crystal	system	functional	remark	result
amorphous SiO2 surface with an OH density of 4.1 nm⁻²	tricarbonyl(trimethylenemethane)ruthenium adsorbed on a full inhibitor layer of phenol (bound by phenol + OH* → C6H5O* + H2O; 4.1 per nm²), cell footprint 1.45 nm²	transition-state theory on optB88-vdW//r2SCAN+rVV10	not checked against measurements; one patch of a glass that a learned potential made; the slab has a lower form; with estimated vibrations	log10 of the molecular desorption rate constant in s⁻¹ at 150 °C 10.2; log10 of the molecular desorption rate constant in s⁻¹ at 250 °C 11.6; log10 of the molecular desorption rate constant in s⁻¹ at 350 °C 12.5
pristine W(110)	reaction HfCl4 → HfCl3* + Cl* at a full inhibitor layer of octylphosphonic acid (bound by OctPO3H2 → PC8H18O3* + ½ H2; 5.4 per nm²), surface cell area 1.48 nm², p = 10 Pa	transition-state theory on r2SCAN+rVV10	not checked against measurements; a higher saddle may lie on the way; from a constrained structure, not a true saddle; includes a rearrangement of the surface; the inhibitors move aside, over an unknown barrier; with estimated vibrations	Arrhenius activation energy referenced to the adsorbed state at 250 °C 2.18 eV; log10 A (s⁻¹), reaction from the adsorbed state, 250 °C 11.3; lg(k/s⁻¹) for the reaction starting from the adsorbed state, 250 °C -9.7; log10 of the fraction of impinging molecules that react at 250 °C -22.8
adsorbate-free amorphous HfO2	reaction Ru(tmm)(CO)3 → Ru(tmm)(CO)2* + CO (Ru(tmm)(CO)3 = tricarbonyl(trimethylenemethane)ruthenium) at a full inhibitor layer of aniline (bound by aniline → C6H6N* + H*; 1.7 per nm²), less one molecule per cell,, surface cell area 1.19 nm², p = 10 Pa	transition-state theory on r2SCAN+rVV10	not checked against measurements; one patch of a glass that a learned potential made; the reference layer relaxed to a lower form; with estimated vibrations	lg(k_des/s⁻¹) for gaseous product desorption, T = 250 °C 11.2; log10 of the fraction of impinging molecules that react at 250 °C -8.6
pristine Cu(111)	reaction HfCl4 → HfCl3* + Cl* at a full inhibitor layer of diethyl disulfide (bound by Et2S2 → 2 C2H5S*; 2.7 per nm²), cell footprint 1.48 nm²	r2SCAN+rVV10	an unconfirmed saddle; the inhibitors move aside, over an unknown barrier	length of the reacting Hf–Cl bond in the transition-state structure 4.08 Å; length of the reacting Cl–Cu bond in the transition-state structure 3.45 Å
bare Mo(110)	reaction [C4H11O3Si]H* + MoCl5 → [C4H11O3Si]MoCl4* + HCl at a full inhibitor layer of butyltrihydroxysilane (bound by Si(nBu)(OH)3 → SiC4H11O3* + ½ H2; 5.2 per nm²), 1.54 nm² cell, gas at 10 Pa	transition-state theory on rev-vdW-DF2//r2SCAN+rVV10	not checked against measurements; a product has no bond to the surface, and might desorb; an unconfirmed saddle; each molecule is taken to wait as the bound ion; the adsorbed precursor is ionized, so this holds only at about one per cell; the reference layer relaxed to a lower form; with estimated vibrations	log10(r_net / s⁻¹) per site at 250 °C, competing reactions neglected -5.0; log10(r_net / s⁻¹) per site at 400 °C, competing reactions neglected -4.1; log10(r_net / s⁻¹) per site at 550 °C, competing reactions neglected -3.5
a-Si3N4 with 4.3 NH2/nm² and 4.3 NH/nm²	reaction C9H22NO3Si* → C9H20O3Si + NH2* at a full inhibitor layer of (3-aminopropyl)triethoxysilane (bound by APTES → SiC9H22NO3* + H*; 1.7 per nm²), cell footprint 1.16 nm²	transition-state theory on optB88-vdW//r2SCAN+rVV10	r2SCAN+rVV10 missed its lab check on layers' densities and losses; its edge-sharing tetrahedra may be unusually reactive; one patch of a glass that a learned potential made; the slab has a lower form	log10(r_net / s⁻¹) per site at 150 °C, competing reactions neglected -19.4; log10(r_net / s⁻¹) per site at 250 °C, competing reactions neglected -13.3; log10(r_net / s⁻¹) per site at 350 °C, competing reactions neglected -9.2; log10(r_net / s⁻¹) per site at 450 °C, competing reactions neglected -6.2
clean TiN(100)	reaction [C6H9]* + RuO4 → [C6H9]O2RuO2* at a full inhibitor layer of 1-hexyne (bound by BuCCH → C6H9* + ½ H2; 5.6 per nm²), cell footprint 1.78 nm²	optB88-vdW//r2SCAN+rVV10	not checked against measurements; its electronic state is in doubt; other bonds change too; the top may be a constrained point on the way into the layer	apparent activation energy relative to the separated reactants -0.57 eV
pristine Ru(0001)	TiBr4 adsorbed on a full inhibitor layer of aniline (bound by aniline → C6H6N* + ½ H2; 1.9 per nm²), surface cell area 1.57 nm², p = 10 Pa	transition-state theory on optB88-vdW//r2SCAN+rVV10	not checked against measurements; with estimated vibrations	lg θ_eq for molecular adsorption at 400 °C, with no reactions considered -3.4